Relaxed structures from a DFT study of interstitial Si near the interface of HfO2/SiO2 on Si(001)

They can include metastable forms and reference structures, such as a clean host or a free molecule. Learned potentials proposed many of the starting structures, and made any amorphous part.

A periodic cell (H4Hf33O130Si123, charge +2), relaxed in HSE06:
290
Lattice="10.8885 0 0 0 10.8885 0 1.0762 -0.3654 37.9438" pbc="T T T"
O 2.868 2.715 0.108
O 8.336 8.097 0.186
Si 4.036 3.845 0.298
Si 9.466 9.261 0.295
Si 1.609 1.725 0.424
Si 2.01 7.052 0.398
Si 4.11 9.377 0.416
Si 7.213 6.972 0.52
Si 7.516 1.799 0.606
Si 9.183 3.568 0.624
Si 2.84 0.045 1.611
Si 0.252 8.147 1.56
Si 8.488 0.011 1.73
Si 5.676 2.78 1.667
Si 3.035 5.456 1.723
Si 5.641 8.196 1.746
Si 8.322 5.382 1.806
Si 0.117 2.761 1.851
Si 4.279 1.371 2.977
Si 9.798 6.788 3.003
Si 1.546 9.531 2.999
Si 1.572 4.152 3.072
Si 4.358 6.795 3.124
Si 7.042 9.565 3.054
Si 9.802 1.289 3.19
Si 6.937 4.102 3.16
Si 5.641 0.024 4.38
Si 2.941 2.733 4.372
Si 8.365 2.702 4.426
Si 0.229 5.485 4.438
Si 2.93 8.185 4.374
Si 8.418 8.16 4.367
Si 5.66 5.465 4.531
Si 0.274 10.834 4.489
Si 1.623 1.366 5.781
Si 6.999 1.36 5.767
Si 4.268 4.076 5.79
Si 9.748 4.084 5.762
Si 1.588 6.843 5.768
Si 7.074 6.83 5.797
Si 4.3 9.536 5.751
Si 9.754 9.493 5.783
Si 2.97 0.01 7.144
Si 8.383 -0.004 7.091
Si 0.229 2.723 7.115
Si 5.656 2.726 7.121
Si 8.411 5.442 7.147
Si 2.931 5.471 7.114
Si 0.228 8.157 7.146
Si 5.679 8.187 7.12
Si 4.333 1.374 8.5
Si 9.736 1.354 8.457
Si 1.582 4.112 8.46
Si 7.021 4.074 8.48
Si 4.314 6.806 8.473
Si 9.768 6.802 8.509
Si 1.593 9.522 8.484
Si 7.051 9.544 8.473
Si 5.72 0.021 9.832
Si 11.08 -0.025 9.807
Si 8.371 2.698 9.833
Si 2.971 2.782 9.802
Si 5.669 5.44 9.833
Si 11.124 5.436 9.849
Si 2.975 8.175 9.84
Si 8.395 8.178 9.838
Si 1.582 1.384 11.046
Si 4.333 4.096 11.234
Si 9.722 4.077 11.161
Si 1.605 6.806 11.188
Si 7.021 6.816 11.172
Si 4.387 9.54 11.165
Si 9.73 9.53 11.235
Si 7.046 1.344 11.259
Si 3.006 0.102 12.359
Si 11.087 2.654 12.418
Si 8.38 5.466 12.513
Si 11.132 8.163 12.54
Si 5.689 2.718 12.613
Si 2.982 5.495 12.57
Si 5.724 8.181 12.581
Si 8.356 -0.051 12.664
Si 1.564 4.022 13.711
Si 1.705 9.607 13.671
Si 4.303 1.317 13.915
Si 9.793 1.323 13.903
Si 7.047 4.122 13.935
Si 9.763 6.798 13.898
Si 4.29 6.91 13.968
Si 7.044 9.461 14.121
Si 10.949 5.157 15.045
Si 0.582 0.169 15.085
Si 2.637 2.491 15.082
Si 8.721 2.982 15.143
Si 3.341 8.772 15.112
Si 5.884 5.748 15.209
Si 5.139 10.39 15.18
Si 8.26 7.802 15.428
O 1.584 1.352 15.607
O 9.847 4.071 15.659
O 7.067 6.739 15.747
H 0.828 5.766 16.157
O 8.084 2.284 16.491
O 3.03 3.276 16.462
O 11.2 10.177 16.458
H 5.386 -0.102 16.598
O 5.125 5.297 16.59
O 2.573 8.649 16.594
O 8.942 7.99 16.944
Si 1.329 9.316 17.384
Si 7.886 2.773 18.003
Si 2.667 3.362 18.019
O 10.113 5.825 18.042
O 6.603 3.742 18.092
Si 5.354 4.76 18.068
Si 9.901 7.426 18.109
O 11.335 8.153 18.079
O 1.159 3.965 18.271
O 9.317 3.373 18.512
O 3.927 4.211 18.641
O 1.936 10.24 18.574
O 2.747 1.891 18.681
Si 10.549 4.421 18.713
O 7.471 1.549 18.96
O 5.857 5.925 19.117
Si 2.046 0.683 19.455
O 9.286 7.701 19.639
O 11.441 1.218 19.865
O 6.606 10.119 19.864
Si 7.511 0.542 20.186
O 10.56 4.621 20.337
O 9.093 0.21 20.448
Si 6.361 5.696 20.619
O 2.823 0.33 20.834
O 7.611 4.693 20.85
O 0.592 6.947 20.866
Si 10.357 1.012 20.999
O 2.523 4.987 21.13
Si 9.973 7.498 21.071
O 6.694 7.176 21.282
Hf 5.802 9.089 21.298
O 3.872 2.778 21.52
O 5.153 5.12 21.5
O 6.974 1.121 21.605
O 4.124 8.012 21.745
O 9.955 2.399 21.826
Si 3.831 4.33 21.845
Hf 9.295 4.381 21.768
Si 1.494 6.012 21.825
O 9.212 6.462 22.145
O 10.034 8.77 22.051
O 10.996 0.293 22.332
Hf 3.391 1.179 22.496
Si 2.85 7.671 22.648
O 4.861 10.419 22.642
O 7.194 9.335 22.703
O 0.66 5.168 22.978
O 2.302 9.213 23.101
O 1.761 2.181 23.308
Hf 7.478 7.292 23.274
Hf 11.222 9.418 23.437
Hf 6.721 0.582 23.492
O 3.659 4.604 23.496
O 5.098 1.822 23.657
Hf 10.472 1.743 23.827
O 6.877 5.364 23.838
O 9.24 4.329 23.931
O 8.437 1.797 23.954
O 3.362 7.26 24.191
O 5.771 7.682 24.237
Hf 1.947 3.895 24.439
Hf 4.405 9.282 24.379
O 11.428 7.759 24.614
O 10.657 -0.075 24.781
Hf 10.275 5.993 24.754
O 8.742 7.483 24.806
Hf 5.108 5.839 24.901
O 3.484 0.221 25.008
Hf 7.537 3.52 24.977
O 6.077 10.152 25.046
O 11.154 2.972 25.287
O 5.56 3.893 25.5
O 6.716 1.583 25.606
Hf 4.645 2.034 25.623
O 1.227 5.479 25.556
O 2.863 2.969 25.905
Hf 2.142 7.295 26.051
O 3.677 8.768 26.22
O 3.733 5.913 26.41
O 6.618 6.241 26.396
O 8.61 9.783 26.513
O 9.658 5.965 26.602
Hf 6.818 -0.21 26.876
O 1.427 0.784 26.931
O 7.896 3.743 26.89
Hf 8.256 7.596 26.859
O 1.21 9.125 26.866
Hf 10.486 10.494 26.892
Hf 2.972 10.477 27.025
O 9.904 1.508 27.132
O 4.737 0.774 27.292
Hf 0.908 2.69 27.302
O 6.567 8.796 27.62
Hf 6.545 4.984 27.989
O 9.961 7.898 28.04
O 2.001 6.922 28.082
O 10.361 3.948 28.218
O 7.264 1.153 28.293
O 4.965 3.667 28.324
O 2.26 3.761 28.33
Hf 8.839 2.544 28.458
Hf 3.394 5.451 28.483
O 8.009 6.234 28.618
Hf 9.94 5.866 28.832
O 5.195 6.396 28.868
O 2.69 9.754 28.949
O 10.571 10.328 28.905
Hf 11.701 8.512 29.019
Hf 5.591 1.933 29.238
O 0.889 1.888 29.37
Hf 5.755 8.344 29.442
O 7.297 3.531 29.46
O 5.393 10.483 29.634
O 3.72 1.531 29.854
O 11.103 6.916 30.114
O 9.266 1.912 30.311
Hf 2.338 2.978 30.256
O 2.928 5.064 30.361
O 7.355 8.212 30.422
Hf 10.87 0.489 30.648
Hf 3.626 10.393 30.575
O 9.539 4.697 30.759
O 4.394 8.51 30.916
O 11.704 9.363 30.912
O 5.827 2.53 31.239
Hf 7.924 3.268 31.484
O 1.926 0.868 31.595
O 1.041 3.71 31.674
Si 10.568 4.523 31.993
Si 7.702 8.401 31.99
O 3.483 3.375 32.088
O 7.047 4.946 32.108
O 9.163 7.829 32.206
Hf 11.151 7.878 32.222
O 9.853 0.132 32.31
O 2.396 7.22 32.264
O 7.463 9.949 32.344
Si 4.813 2.593 32.532
Hf 2.523 5.203 32.499
O 7.761 1.697 32.636
O 11.235 5.827 32.643
O 3.16 9.842 32.695
O 4.239 1.086 32.802
O 6.483 7.599 32.796
Si 8.38 0.254 32.971
Si 2.714 0.481 33.005
O 4.708 5.961 32.964
Hf 4.04 7.965 33.018
O 9.727 3.606 33.068
Si 6.358 5.948 33.142
O 5.424 3.286 33.856
O 11.155 8.744 33.967
O 1.897 0.798 34.307
O 2.431 5.223 34.431
O 7.165 5.843 34.538
O 8.236 0.07 34.577
Si 9.962 3.439 34.759
O 3.386 7.628 34.832
O 11.491 2.887 35.059
O 8.761 2.504 35.236
O 9.236 7.466 35.245
O 3.47 2.529 35.297
O 9.61 4.917 35.276
Si 5.095 2.785 35.407
Si 10.722 8.148 35.409
O 6.179 1.559 35.526
Si 1.938 1.961 35.463
Si 8.466 6.065 35.512
Si 2.417 6.462 35.48
Si 7.791 1.245 35.602
O 11.795 6.98 35.707
O 5.427 3.801 36.623
O 10.801 9.223 36.632
O 1.863 1.264 36.907
O 2.841 5.899 36.925
O 7.856 5.992 36.999
O 8.152 0.805 37.086
H 5.829 9.574 37.139
H 10.704 3.601 37.214
O 4.104 7.877 37.879

A periodic cell (H4Hf33O130Si123), relaxed in HSE06:
290
Lattice="10.8885 0 0 0 10.8885 0 1.0762 -0.3654 37.9438" pbc="T T T"
O 2.888 2.699 0.171
O 8.346 8.082 0.235
Si 4.056 3.832 0.305
Si 9.485 9.238 0.291
Si 1.623 1.707 0.428
Si 2.03 7.029 0.369
Si 4.132 9.365 0.428
Si 7.219 6.95 0.514
Si 7.527 1.773 0.597
Si 9.198 3.545 0.632
Si 0.272 8.117 1.55
Si 2.854 0.026 1.621
Si 8.506 -0.01 1.727
Si 5.695 2.76 1.672
Si 3.046 5.441 1.721
Si 8.328 5.358 1.807
Si 5.656 8.172 1.756
Si 0.128 2.734 1.862
Si 4.297 1.349 2.981
Si 9.813 6.762 2.996
Si 1.559 9.501 2.999
Si 1.587 4.13 3.07
Si 4.367 6.773 3.128
Si 7.061 9.543 3.054
Si 9.812 1.262 3.197
Si 6.952 4.077 3.168
Si 5.656 -0.003 4.381
Si 2.954 2.709 4.372
Si 8.378 2.675 4.435
Si 0.24 5.457 4.436
Si 8.434 8.133 4.364
Si 2.941 8.159 4.381
Si 5.669 5.439 4.534
Si 0.286 10.802 4.49
Si 1.637 1.338 5.779
Si 7.011 1.33 5.773
Si 4.279 4.048 5.795
Si 9.764 4.055 5.765
Si 1.599 6.812 5.771
Si 7.089 6.803 5.796
Si 4.316 9.509 5.755
Si 9.766 9.46 5.787
Si 2.984 -0.017 7.145
Si 8.393 -0.039 7.096
Si 0.244 2.691 7.117
Si 5.666 2.695 7.124
Si 2.939 5.439 7.12
Si 8.423 5.412 7.148
Si 0.239 8.122 7.149
Si 5.694 8.158 7.123
Si 4.346 1.344 8.507
Si 9.751 1.318 8.456
Si 7.033 4.042 8.478
Si 1.594 4.076 8.47
Si 4.328 6.774 8.472
Si 9.78 6.766 8.516
Si 1.607 9.489 8.479
Si 7.062 9.511 8.484
Si 11.095 -0.063 9.804
Si 5.728 -0.011 9.843
Si 2.984 2.747 9.815
Si 8.38 2.66 9.826
Si 5.681 5.407 9.831
Si 2.988 8.144 9.837
Si 8.407 8.139 9.847
Si 11.132 5.397 9.86
Si 1.595 1.337 11.05
Si 9.724 4.028 11.164
Si 4.351 4.067 11.24
Si 1.622 6.774 11.185
Si 7.028 6.776 11.179
Si 4.391 9.505 11.175
Si 9.751 9.491 11.237
Si 7.062 1.313 11.264
Si 3.006 0.055 12.383
Si 11.09 2.598 12.414
Si 8.376 5.41 12.518
Si 11.152 8.122 12.546
Si 5.707 2.69 12.62
Si 3.001 5.474 12.571
Si 5.731 8.144 12.584
Si 8.376 -0.09 12.66
Si 1.573 3.986 13.671
Si 1.714 9.555 13.712
Si 4.321 1.286 13.913
Si 9.812 1.264 13.917
Si 9.775 6.74 13.876
Si 7.05 4.084 13.97
Si 4.303 6.888 13.988
Si 7.067 9.42 14.11
Si 10.97 5.106 15.027
Si 0.598 0.115 15.135
Si 2.645 2.472 15.056
Si 8.736 2.92 15.152
Si 5.881 5.723 15.248
Si 3.377 8.762 15.154
Si 5.179 10.37 15.177
Si 8.29 7.754 15.403
O 1.598 1.328 15.559
O 9.877 4.009 15.626
O 7.087 6.709 15.741
H 0.881 5.72 16.11
O 2.983 3.283 16.421
O 8.124 2.198 16.483
O 11.282 10.185 16.548
H 5.44 -0.114 16.587
O 5.079 5.335 16.611
O 2.667 8.71 16.657
O 9.036 7.959 16.865
Si 1.401 9.307 17.485
O 6.556 3.688 17.923
O 10.144 5.74 17.909
Si 7.83 2.708 17.989
Si 2.614 3.303 17.989
Si 9.97 7.345 18.04
O 0.534 8.056 18.031
Si 5.312 4.704 18.07
O 1.105 3.883 18.26
O 9.248 3.333 18.514
O 2.691 1.809 18.576
O 3.877 4.136 18.602
Si 10.497 4.37 18.707
O 1.951 10.175 18.741
O 7.307 1.505 18.902
O 5.837 5.783 19.16
O 9.357 7.575 19.534
Si 2.098 0.684 19.558
O 6.579 10.054 19.877
O 0.618 1.185 20.009
Si 7.465 0.495 20.143
O 9.083 0.294 20.241
O 10.51 4.665 20.305
Si 6.213 5.483 20.707
O 3.023 0.548 20.869
O 7.514 4.537 20.931
Si 10.282 1.01 21.015
Si 10.017 7.329 20.994
O 2.431 5.462 21.087
O 4.974 4.642 21.317
O 6.371 6.948 21.4
Hf 5.802 9.035 21.373
O 7.005 1.087 21.57
Si 1.033 6.128 21.599
O 3.964 8.199 21.577
O 9.948 2.411 21.836
Hf 9.239 4.349 21.85
O 10.116 8.69 21.828
Si 3.531 4.603 21.955
O 9.037 6.438 21.996
O 2.9 3.153 22.271
O 10.662 0.201 22.361
O 1.556 7.509 22.395
O 7.329 9.04 22.544
Si 2.918 8.302 22.743
Hf 3.222 0.956 22.794
O 11.34 5.102 22.806
O 4.966 10.352 22.834
O 2.238 9.808 23.006
Hf 7.463 7.178 23.28
Hf 11.16 9.304 23.344
Hf 6.602 0.804 23.495
O 4.91 1.952 23.535
O 3.555 5.149 23.524
O 1.515 1.751 23.59
O 6.647 5.275 23.774
Hf 10.36 1.611 23.92
O 8.324 2.014 23.927
O 9.065 4.538 23.937
Hf 1.845 3.826 24.12
O 3.324 7.821 24.249
O 5.823 7.687 24.354
O 11.319 7.838 24.735
O 10.563 -0.195 24.777
Hf 10.326 5.959 24.825
O 8.748 7.395 24.799
Hf 5.006 5.913 24.908
Hf 4.794 9.431 24.912
O 6.691 10.203 24.857
Hf 7.429 3.654 24.988
O 3.658 0.303 25.091
O 11.039 3.133 25.168
O 1.347 5.527 25.323
O 6.542 1.697 25.534
Hf 4.528 2.196 25.616
O 5.457 4.013 25.605
O 2.722 3.107 25.728
Hf 2.084 7.407 26.07
O 3.707 6.04 26.441
O 6.717 6.217 26.378
O 3.633 8.752 26.519
O 8.722 9.725 26.614
O 9.768 5.952 26.677
Hf 6.818 -0.233 26.834
O 7.872 3.735 26.912
Hf 8.343 7.627 26.855
Hf 10.585 10.492 26.875
O 1.605 0.791 26.973
O 9.98 1.55 27.023
O 1.094 9.041 26.965
Hf 0.974 2.676 27.139
Hf 3.389 10.564 27.309
O 4.581 1.411 27.447
O 6.689 8.705 27.568
Hf 6.582 5.071 27.984
O 1.852 6.843 28.092
O 10.399 3.9 28.233
O 9.905 7.835 28.186
O 7.205 1.179 28.307
O 2.307 3.688 28.292
Hf 8.863 2.518 28.387
O 4.941 3.897 28.449
Hf 3.342 5.456 28.439
O 8.036 6.195 28.702
O 5.135 6.456 28.847
Hf 9.977 5.826 28.865
O 10.495 10.343 28.918
Hf 11.623 8.498 29.036
O 4.936 10.237 28.97
Hf 5.585 2.148 29.135
O 2.441 9.806 29.064
Hf 5.716 8.326 29.294
O 0.91 1.863 29.423
O 7.317 3.536 29.436
O 3.836 1.506 29.996
Hf 2.356 2.941 30.236
O 11.102 6.88 30.207
O 9.234 1.899 30.286
O 2.875 5.063 30.341
O 7.3 8.354 30.368
Hf 3.534 10.374 30.542
Hf 10.846 0.486 30.62
O 9.563 4.651 30.81
O 4.517 8.643 30.957
O 11.611 9.362 30.964
O 5.863 2.568 31.257
Hf 7.929 3.259 31.434
O 1.962 0.848 31.613
O 1.081 3.692 31.692
Si 7.667 8.47 31.924
Si 10.605 4.488 32.025
O 3.514 3.398 32.089
O 7.102 4.965 32.108
O 2.428 7.237 32.227
Hf 11.103 7.849 32.19
O 9.118 7.877 32.184
O 9.861 0.185 32.344
O 7.443 10.011 32.34
Hf 2.539 5.214 32.443
Si 4.84 2.616 32.533
O 7.774 1.749 32.693
O 11.253 5.802 32.683
O 3.18 9.855 32.73
O 6.493 7.63 32.77
O 4.266 1.133 32.908
O 4.742 5.975 32.936
Si 8.386 0.293 32.971
Si 2.752 0.496 33.018
Hf 4.068 7.982 32.971
O 9.791 3.575 33.123
Si 6.39 5.979 33.105
O 5.434 3.321 33.877
O 11.168 8.716 33.97
O 1.921 0.818 34.324
O 2.47 5.227 34.407
O 7.179 5.878 34.53
O 8.238 0.074 34.586
Si 9.99 3.433 34.782
O 3.429 7.64 34.827
O 11.517 2.898 35.137
O 8.808 2.495 35.313
O 9.614 4.904 35.32
O 9.268 7.454 35.289
O 3.49 2.547 35.368
Si 5.114 2.803 35.402
Si 2.465 6.465 35.439
Si 10.762 8.126 35.401
Si 1.964 1.965 35.476
Si 8.475 6.062 35.503
Si 7.807 1.246 35.603
O 6.2 1.583 35.558
O 11.846 6.98 35.745
O 10.819 9.201 36.645
O 5.444 3.8 36.651
O 1.889 1.246 36.926
O 2.893 5.89 36.9
O 7.854 5.992 37.001
O 8.144 0.774 37.1
H 10.747 3.603 37.245
H 5.859 9.569 37.163
O 4.124 7.869 37.905

A periodic cell (H4Hf33O130Si122), relaxed in r2SCAN:
289
Lattice="10.8885 0 0 0 10.8885 0 1.0762 -0.3654 37.9438" pbc="T T T"
O 2.907 2.719 0.118
O 8.373 8.096 0.179
Si 9.506 9.263 0.241
Si 4.078 3.856 0.259
Si 2.051 7.044 0.345
Si 1.64 1.731 0.403
Si 4.161 9.375 0.392
Si 7.559 1.797 0.547
Si 7.247 6.965 0.486
Si 9.241 3.577 0.584
Si 0.302 8.153 1.519
Si 2.889 0.047 1.587
Si 5.732 2.79 1.632
Si 8.543 0.021 1.693
Si 3.084 5.465 1.696
Si 5.693 8.199 1.733
Si 0.162 2.769 1.843
Si 8.372 5.383 1.78
Si 4.339 1.376 2.954
Si 9.854 6.793 2.98
Si 1.6 9.528 2.979
Si 7.104 9.573 3.035
Si 6.995 4.102 3.144
Si 1.631 4.157 3.058
Si 4.408 6.799 3.11
Si 9.85 1.291 3.176
Si 5.706 0.033 4.37
Si 3.006 2.739 4.363
Si 8.424 2.707 4.426
Si 0.292 5.495 4.428
Si 2.988 8.191 4.369
Si 8.482 8.169 4.358
Si 5.721 5.47 4.519
Si 0.335 10.839 4.475
Si 4.369 9.542 5.749
Si 1.689 1.369 5.777
Si 7.064 1.363 5.773
Si 4.337 4.081 5.791
Si 9.816 4.089 5.762
Si 1.655 6.847 5.771
Si 7.14 6.835 5.795
Si 9.824 9.499 5.785
Si 8.457 0.004 7.104
Si 0.303 2.73 7.123
Si 5.729 2.735 7.132
Si 3.005 5.479 7.126
Si 5.752 8.196 7.129
Si 3.042 0.018 7.15
Si 8.484 5.45 7.155
Si 0.302 8.164 7.156
Si 4.411 1.379 8.515
Si 9.814 1.362 8.479
Si 1.659 4.118 8.479
Si 7.099 4.08 8.499
Si 4.394 6.812 8.493
Si 9.846 6.806 8.527
Si 1.674 9.526 8.501
Si 7.132 9.548 8.493
Si 11.164 -0.021 9.83
Si 3.058 2.793 9.825
Si 5.806 0.032 9.856
Si 8.453 2.712 9.866
Si 0.315 5.444 9.879
Si 5.761 5.455 9.864
Si 3.059 8.182 9.872
Si 8.481 8.181 9.868
Si 1.668 1.392 11.066
Si 9.797 4.096 11.209
Si 1.689 6.809 11.228
Si 7.121 6.819 11.225
Si 4.488 9.543 11.198
Si 7.134 1.352 11.298
Si 4.428 4.108 11.265
Si 9.821 9.528 11.271
Si 3.103 0.113 12.377
Si 11.171 2.66 12.443
Si 3.082 5.506 12.611
Si 8.474 5.484 12.606
Si 5.837 8.193 12.636
Si 11.218 8.161 12.597
Si 8.449 -0.052 12.704
Si 5.793 2.745 12.659
Si 1.655 4.023 13.729
Si 1.814 9.611 13.69
Si 4.401 1.33 13.935
Si 9.888 1.323 13.935
Si 7.141 4.13 14.035
Si 9.868 6.814 14.015
Si 4.405 6.918 14.018
Si 7.174 9.46 14.204
Si 0.675 0.152 15.108
Si 2.725 2.491 15.102
Si 11.075 5.147 15.113
Si 3.471 8.807 15.134
Si 8.831 2.961 15.221
Si 5.26 10.423 15.208
Si 5.973 5.767 15.318
O 1.678 1.34 15.623
Si 8.389 7.811 15.611
O 9.977 4.044 15.701
O 7.17 6.751 15.852
H 0.993 5.741 16.202
O 3.114 3.306 16.452
O 11.287 10.126 16.45
H 5.473 -0.057 16.627
O 8.238 2.238 16.562
O 2.747 8.738 16.624
O 5.154 5.359 16.669
O 9.036 7.998 17.143
Si 1.437 9.298 17.403
Si 2.705 3.337 18.017
O 6.68 3.749 17.995
O 10.141 5.766 17.977
O 0.657 8.008 17.965
Si 7.948 2.752 18.072
Si 5.403 4.729 18.129
O 1.2 3.943 18.226
Si 10.097 7.359 18.222
O 2.727 1.832 18.577
O 9.37 3.353 18.622
O 1.908 10.218 18.633
O 3.972 4.148 18.666
Si 10.616 4.418 18.762
O 7.391 1.549 18.97
O 5.903 5.826 19.216
Si 2.015 0.707 19.473
O 11.403 1.242 19.845
O 9.831 7.584 19.837
O 6.544 10.092 19.869
Si 7.447 0.525 20.21
O 10.754 4.791 20.321
O 9.047 0.225 20.37
Si 6.42 5.563 20.729
O 2.844 0.425 20.807
O 7.814 4.795 20.945
Si 10.288 1.034 20.978
O 6.544 7.103 21.324
Hf 5.654 9.053 21.264
Si 10.284 7.608 21.391
O 5.282 4.723 21.505
O 6.916 1.119 21.607
O 2.837 5.712 21.554
O 3.802 8.178 21.573
O 3.242 3.004 21.728
O 9.888 2.429 21.776
O 1.051 7.643 21.756
Hf 9.582 4.45 21.852
Si 3.789 4.463 22.017
Si 2.628 7.207 22.141
O 9.831 8.938 22.141
O 10.892 0.328 22.305
O 9.44 6.524 22.343
Hf 3.171 1.119 22.613
O 4.807 10.465 22.552
O 7.054 9.287 22.662
O 11.293 4.799 23.133
O 2.292 9.958 23.238
Hf 7.345 7.316 23.274
Hf 11.277 9.469 23.402
Hf 6.53 0.564 23.494
O 1.561 2.04 23.472
O 4.925 1.894 23.626
O 3.713 4.635 23.692
O 6.743 5.354 23.844
O 2.848 7.336 23.796
Hf 10.349 1.727 23.851
O 8.306 1.754 23.934
O 9.034 4.308 23.969
O 5.461 7.608 24.003
Hf 4.062 9.228 24.1
Hf 1.784 3.914 24.297
O 11.235 7.811 24.634
Hf 10.192 5.963 24.665
O 10.571 -0.09 24.778
O 8.56 7.455 24.822
Hf 7.426 3.486 24.902
Hf 5.032 5.815 24.922
O 3.462 0.315 25.05
O 5.88 10.06 24.959
O 11.012 2.981 25.315
O 6.551 1.532 25.542
O 1.126 5.47 25.523
Hf 4.484 2.083 25.652
O 5.508 3.93 25.689
O 2.695 2.979 25.921
Hf 1.952 7.297 25.942
O 3.486 8.722 25.989
O 3.603 5.989 26.357
O 6.52 6.281 26.387
O 8.485 9.755 26.474
O 9.591 5.969 26.575
Hf 6.661 10.626 26.745
O 7.852 3.695 26.829
Hf 8.161 7.568 26.829
O 1.103 9.105 26.846
Hf 10.368 10.438 26.841
O 1.355 0.743 26.947
Hf 2.898 10.44 26.908
O 9.838 1.456 27.089
Hf 0.865 2.674 27.205
O 4.632 0.771 27.32
O 6.42 8.776 27.588
Hf 6.438 4.892 27.876
O 1.833 6.89 28.024
O 9.855 7.909 28.03
O 7.175 1.096 28.204
O 10.287 3.907 28.192
O 4.857 3.596 28.321
O 2.166 3.781 28.316
Hf 8.758 2.5 28.366
Hf 3.272 5.481 28.409
O 7.921 6.131 28.582
Hf 9.864 5.837 28.743
O 5.103 6.355 28.816
O 2.671 9.658 28.856
O 10.498 10.314 28.895
Hf 11.624 8.494 28.964
Hf 5.516 1.847 29.182
O 0.849 1.874 29.378
O 7.211 3.476 29.401
Hf 5.675 8.291 29.398
O 5.308 10.443 29.661
O 3.642 1.48 29.866
O 11 6.918 30.101
Hf 2.305 2.974 30.198
O 9.191 1.877 30.261
O 2.862 5.108 30.331
O 7.294 8.177 30.378
Hf 3.501 10.329 30.508
Hf 10.82 0.493 30.591
O 9.477 4.653 30.742
O 4.312 8.443 30.889
O 11.746 9.356 30.871
O 5.786 2.483 31.214
Hf 7.862 3.237 31.386
O 1.881 0.847 31.611
O 1.011 3.698 31.646
Si 7.65 8.405 31.937
Si 10.524 4.499 31.956
O 3.462 3.385 32.051
O 7.024 4.926 32.08
Hf 11.111 7.861 32.132
O 9.118 7.856 32.191
O 9.822 0.107 32.287
O 2.342 7.21 32.255
O 7.405 9.957 32.298
Hf 2.47 5.19 32.433
Si 4.782 2.59 32.502
O 7.742 1.712 32.635
O 11.179 5.814 32.614
O 3.156 9.832 32.694
O 6.451 7.594 32.775
Si 8.344 0.25 32.922
O 4.203 1.115 32.882
O 4.681 5.942 32.942
Si 2.694 0.47 32.992
Hf 4.008 7.95 32.957
O 9.728 3.577 33.065
Si 6.331 5.936 33.101
O 5.408 3.302 33.829
O 11.164 8.707 33.919
O 1.893 0.772 34.326
O 2.397 5.196 34.398
O 8.208 0.057 34.544
O 7.152 5.833 34.511
Si 9.957 3.43 34.723
O 3.368 7.618 34.811
O 11.483 2.878 35.071
O 9.229 7.463 35.235
O 3.463 2.547 35.323
O 8.766 2.499 35.255
O 9.608 4.906 35.273
Si 1.936 1.956 35.445
Si 5.091 2.798 35.365
Si 2.407 6.442 35.429
Si 10.73 8.127 35.354
O 6.173 1.569 35.529
Si 8.459 6.054 35.469
Si 7.784 1.237 35.563
O 11.787 6.96 35.726
O 5.439 3.819 36.593
O 10.81 9.222 36.583
O 1.872 1.27 36.913
O 2.865 5.887 36.889
O 7.863 5.992 36.98
O 8.154 0.776 37.059
H 5.891 9.576 37.126
H 10.805 3.645 37.204
O 4.164 7.866 37.853
